Calculated properties

* a-In-Zn-O (cation ratio In:Zn = 2:1), O atom (neighbours Zn at 1.96 Å (which has 4 O), Zn at 2.00 Å (5 O), In at 2.14 Å (4 O), In at 2.42 Å (6 O)), quenched sample no. 7, free of defects, convolved with a 1 eV broadening function, energies calibrated on the observed peak of ZnO: r²SCAN with a full core hole (remark: such values missed their lab check; a learned potential made the glass) rising-edge energy at 0.25 Mb in the O K-edge absorption spectrum 531.49 eV, O K-edge absorption centroid position in the 528–548 eV window 538.22 eV, position of the 1st of 2 absorption peaks at the O K edge 534.0 eV, hν at the 2nd of 2 O K-edge absorption maxima 540.3 eV
* a-In-Zn-O (cation ratio In:Zn = 5:1), O atom (neighbours In at 2.04 Å (which has 5 O), In at 2.07 Å (6 O), In at 2.11 Å (5 O)), defect-free quenched model 5 in its rearranged, lower-energy state, convolved with a 1 eV broadening function, energy axis calibrated on the observed ZnO peak: LAK with a full core hole on r²SCAN geometries (remark: such values missed their lab check; a learned potential made the glass) rising-edge energy at 0.25 Mb in the O K-edge absorption spectrum 531.01 eV, O K-edge absorption centroid position in the 528–548 eV window 538.50 eV, position of the 1st of 4 absorption peaks at the O K edge 533.9 eV, hν at the 2nd of 4 O K-edge absorption maxima 537.3 eV, O K-edge photoabsorption peak location (no. 3 of 4) 540.0 eV, O K-edge XANES peak energy (peak 4 of 4) 542.3 eV
* amorphous Ga-Zn oxide (Ga:Zn = 1:5), O atom (neighbours Zn at 1.91 Å (which has 4 O), Zn at 1.95 Å (4 O), Zn at 2.00 Å (4 O), Ga at 2.08 Å (5 O)), defect-free, quenched sample 1, 1 eV broadening, energy scale calibrated to ZnO's measured peak: r²SCAN with a full core hole (remark: such values missed their lab check; a learned potential made the glass) rising-edge energy at 0.25 Mb in the O K-edge absorption spectrum 532.28 eV, O K-edge absorption centroid position in the 528–548 eV window 538.64 eV, position of the 1st of 2 absorption peaks at the O K edge 534.7 eV, hν at the 2nd of 2 O K-edge absorption maxima 537.8 eV
* amorphous oxide with a metal composition of In:Ga:Zn = 5:1:3, O atom (neighbours Ga at 1.83 Å (which has 4 O), In at 2.07 Å (5 O), In at 2.18 Å (6 O)), quenched sample no. 5, free of defects, convolved with a 1 eV broadening function, energies calibrated on the observed peak of ZnO: r²SCAN with a full core hole (remark: such values missed their lab check; a learned potential made the glass) rising-edge energy at 0.25 Mb in the O K-edge absorption spectrum 532.23 eV, O K-edge absorption centroid position in the 528–548 eV window 538.10 eV, position of the 1st of 2 absorption peaks at the O K edge 534.4 eV, hν at the 2nd of 2 O K-edge absorption maxima 537.0 eV
* amorphous oxide with a metal composition of In:Ga:Zn = 2:1:3, O atom (neighbours Zn at 1.87 Å (which has 3 O), Zn at 1.98 Å (4 O), Zn at 2.04 Å (4 O), Zn at 2.07 Å (5 O); 2.93 Å from the defect) at an O vacancy (charge +2; the missing O was bonded to 2 Ga and 1 Zn; nearest metals Ga at 1.4 Å, Zn at 2.2 Å, Ga at 2.5 Å, Zn at 2.7 Å and Zn at 2.8 Å), 1 eV broadening applied, energy calibrant: measured ZnO peak: r²SCAN with half a core hole (remark: such values missed their lab check; a learned potential made the glass; includes a lasting rearrangement of the glass) rising-edge energy at 0.25 Mb in the O K-edge absorption spectrum 531.90 eV, O K-edge absorption centroid position in the 528–548 eV window 538.83 eV, position of the 1st of 3 absorption peaks at the O K edge 533.5 eV, hν at the 2nd of 3 O K-edge absorption maxima 536.1 eV, O K-edge photoabsorption peak location (no. 3 of 3) 543.1 eV
* low-density a-InGaZnO4 model with ρ = 5.24 g·cm⁻³, O atom (of a hydroxyl; neighbours In at 2.17 Å (which has 6 O), In at 2.17 Å (6 O); H at 0.973 Å; 0.97 Å from the defect) at interstitial H (charge +1; as a hydroxyl; nearest metals In at 2.4 Å, In at 2.6 Å, Ga at 2.9 Å, Ga at 3.0 Å and Zn at 3.2 Å), 1 eV broadening applied, energy calibrant: measured ZnO peak: r²SCAN with half a core hole (remark: such values missed their lab check; a learned potential made the glass) rising-edge energy at 0.25 Mb in the O K-edge absorption spectrum 533.40 eV, O K-edge absorption centroid position in the 528–548 eV window 539.69 eV, position of the 1st of 3 absorption peaks at the O K edge 535.3 eV, hν at the 2nd of 3 O K-edge absorption maxima 537.2 eV, O K-edge photoabsorption peak location (no. 3 of 3) 541.3 eV
* amorphous In-Zn oxide (In:Zn = 1:2), O atom (neighbours Zn at 1.96 Å (which has 4 O), Zn at 1.98 Å (4 O), Zn at 1.99 Å (4 O), In at 2.09 Å (5 O)), defect-free, quenched sample 4, 1 eV broadening, energy scale calibrated to ZnO's measured peak: r²SCAN with half a core hole (remark: such values missed their lab check; a learned potential made the glass) rising-edge energy at 0.25 Mb in the O K-edge absorption spectrum 531.84 eV, O K-edge absorption centroid position in the 528–548 eV window 538.95 eV, position of the 1st of 3 absorption peaks at the O K edge 534.9 eV, hν at the 2nd of 3 O K-edge absorption maxima 537.5 eV, O K-edge photoabsorption peak location (no. 3 of 3) 539.9 eV
* amorphous oxide with a metal composition of In:Ga:Zn = 1:4:1, O atom (of a hydroxyl; neighbours Ga at 2.03 Å (which has 5 O), In at 2.22 Å (6 O), In at 2.23 Å (5 O); H at 0.963 Å; 0.96 Å from the defect) at interstitial H (charge +1; as a hydroxyl; nearest metals Zn at 2.4 Å, Ga at 2.5 Å, Ga at 2.5 Å, In at 2.7 Å and In at 2.8 Å), 1 eV broadening applied, energy calibrant: measured ZnO peak: LAK with a full core hole on r²SCAN geometries (remark: such values missed their lab check; a learned potential made the glass) rising-edge energy at 0.25 Mb in the O K-edge absorption spectrum 533.78 eV, O K-edge absorption centroid position in the 528–548 eV window 539.82 eV, position of the 1st of 2 absorption peaks at the O K edge 535.2 eV, hν at the 2nd of 2 O K-edge absorption maxima 543.7 eV